DFT results

a C1b MnPtSb(1 1 0) slab (thickness t = 4.4 Å) was studied in r²SCAN+rVV10 (remark: doubtful: it includes the strain energy of another functional's geometry), where its specific surface energy equals 1.29 J/m2. Within GGA-PBEsol, a sheet of W2S3Se (Cm) (1 layer) (remark: doubtful) is found to have a valence band maximum below the vacuum level of 5.56 eV. A sheet of BN (boron nitride) (P-6m2, hexagonal) (4L) was studied in non-SCC DFTB+LJ (tight binding), where its hole effective mass mh* harmonically averaged over directions equals 0.655 m₀. Within r²SCAN+D3(BJ), the point defect V_W (q = 0) in ordered W0.5Mo0.5Se1.5Te0.5 (P3m1, trigonal) (24-atom supercell) is found to have an average outward displacement of the defect's nearest neighbors of 0.002 Å and a greatest distance moved by any host atom of 0.071 Å. Within r²SCAN, a neutral Al vacancy in BaAl2 (Fd-3m) (24-atom cell) is found to have a DOS near EF (about ±0.4 eV) of 0.493 states/eV per atom. Within GGA-PBEsol, a sheet of Re2S6W is found to have a nearest-neighbor distance averaged over all atoms of 2.393 Å, a distance between the outermost atomic planes of 3.217 Å, a unit cell dimension a of 5.334 Å and an average distance d_avg from Re to the 6 nearest atoms of 2.391 Å. an ordered MgSn0.5Si0.5N2(1 0 0) slab (I-4, tetragonal) (thickness t = 4.7 Å) was studied in PBE+D3, where its calculated direct gap Eg,dir equals 1.019 eV. ordered AlAs0.75P0.25 (P-43m, cubic) was studied in RPBE (remark: doubtful: it includes the strain energy of another functional's geometry), where its alloy formation enthalpy from the F-43m parent compounds AlP and AlAs equals 6.632 meV/atom. a β-cristobalite silicon dioxide(1 1 0) slab (I-42d, tetragonal) (thickness t = 8.8 Å) was studied in r²SCAN+D4 (remark: doubtful: it includes the strain energy of another functional's geometry), where its specific surface energy equals 2.26 J/m2. In the lab, SiO2 (phase not stated) shows a mean surface energy of 0.307 J/m² (silica). The point defect V_Te (q = 0) (site 2 of 3) in a sheet of ordered BiSbS1.5Te1.5 (20 atoms per supercell, pure elements as reference) was studied in MACE-MPA-0 (machine-learned potential), where its formation enthalpy equals 1.50 eV. The point defect Si_Sb in ordered InP0.5As0.25Sb0.25 (P-42m, tetragonal) (1 of 4 replaced) was studied in revTPSS (remark: doubtful: it includes the strain energy of another functional's geometry), where its energy of substitution equals 0.99 eV. Within GGA-PBEsol, Ge6Hf5Ni3Pt3Zr (Pmm2, orthorhombic) is found to have a density of 11.38 g cm⁻³, a nearest-neighbor distance averaged over all atoms of 2.569 Å, a unit cell dimension a of 4.199 Å, a lattice constant b of 4.200 Å, a c-axis lattice parameter of 18.05 Å and an average distance d_avg from Zr to the 4 nearest atoms of 2.544 Å. a FeNi(10-10) slab (R-3m, rhombohedral) (thickness t = 5.8 Å) was studied in GGA-PBE, where its specific surface energy equals 2.25 J/m2. Within r²SCAN, the point defect P_Si in ordered Si0.125Ge0.875 (P-43m, cubic) (1 of 4 replaced) is found to have a calculated E_gap (HOMO-LUMO) of 0.000 eV. ordered Sc0.6In0.4N (C2/m, monoclinic) was studied in GGA-PBEsol, where its calculated largest energy gap near the Fermi level equals 1.364 eV and its calculated E_gap (HOMO-LUMO) equals 1.364 eV. The point defect V_Ti (q = 0) in SSeTi (P3m1, trigonal) (27 atoms per supercell, pure elements as reference) was studied in LDA (remark: doubtful: it includes the strain energy of another functional's geometry), where its formation enthalpy equals 6.06 eV. Within LDA, the point defect V_Ti (q = 0) in Se4SnTi (P-3m1, trigonal) (24-atom supercell) is found to have a DOS near EF (about ±0.4 eV) of 0.310 states/eV per atom. CMoTi (P3m1, trigonal) was studied in LDA (remark: doubtful: it includes the strain energy of another functional's geometry), where its formation energy equals -0.49 eV/atom. Within HSE, a (1 0 0) slab of ZnSnN2 (zinc tin nitride) (Pca2_1, orthorhombic) (thickness t = 14.8 Å) is found to have a conduction band minimum below the vacuum level of 4.83 eV. a zinc-blende gallium(III) nitride(1 1 0) slab (F-43m, cubic) (thickness t = 15.9 Å) was studied in GGA-PBE (remark: doubtful: it includes the strain energy of another functional's geometry), where its specific surface energy equals 1.82 J/m2. an ordered ScSbSe0.5Te2.5(0 1 0) slab (Cm, monoclinic) (thickness t = 6.0 Å) was studied in GGA-PBEsol, where its valence band maximum below the vacuum level equals 4.95 eV. ordered HfSe1.5Te0.5 (P3m1, trigonal) was studied in r²SCAN, where its DOS near EF (about ±0.4 eV) equals 0.285 states/eV per atom. Within GGA-PBEsol, CrB-type nickel monoboride is found to have a formation energy of -0.30 eV/atom. As measured, NiB (Cmcm) has a formation enthalpy of -46.4 kJ/mol, or -0.24 eV/atom (orthorhombic, 298 K). Within optB88-vdW, the (100) surface of C54 TiGe2 (Fddd) (5.0 Å film) is found to have a DOS near EF (about ±0.2 eV) of 0.734 states/eV per atom. FeCoP (Pnma) was studied in GGA-PBEsol, where its DOS near EF (about ±0.4 eV) equals 0.659 states/eV per atom, its spin polarisation of the electronic states near the Fermi level equals -44.76 % and its maximum local spin moment equals 1.650 μB. Within PBE+D3(BJ), GeSiS2O2 (C2) (remark: doubtful: it includes the strain energy of another functional's geometry) is found to have a formation energy of -1.29 eV/atom. Within WC, a sheet of Sb2Se3 is found to have a conduction band minimum below the vacuum level of 4.53 eV. Within r²SCAN, Ga4AsPSb2 (Pm) is found to have a longitudinal sound speed in the polycrystalline material of 4.782 km/s, a vt (polycrystal) of 2.818 km/s and a Debye temperature derived from elastic moduli of 318.2 K. Within GGA-PBE, a Heusler Co2MnTi(1 1 0) slab (thickness t = 6.2 Å) (remark: doubtful) is found to have a work function of 4.49 eV. The point defect Te_Ga (q = 0) (site 4 of 4) in ordered GaTe0.25Se0.25S0.5 (P3m1, trigonal) (32-atom supercell) was studied in PBE+D3 (remark: doubtful: the moment doesn't fit the electron count, so bands are partly filled on this k-mesh), where its total spin magnetic moment of the cell equals 0.557 μB and its maximum local spin moment equals 0.105 μB. Within vdW-DF, Li2ScBiS4 (C2/m) is found to have a calculated electronic band gap of 1.78 eV. Within GGA-PBE, layered hexagonal aluminium nitride is found to have a calculated electronic band gap of 3.27 eV. In the lab, AlN (wurtzite, P63mc) shows a band gap of 6.2 eV (300 K, direct).